[v2-sregTM] SrHg3 in P63/mmc: density of states within about 0.2 eV of the Fermi energy = 0.499 states/eV per atom
[rVV10] SnTi2TaSe8 in P3m1, No. 156: density of states within about 0.4 eV of the Fermi energy = 0.420 states/eV per atom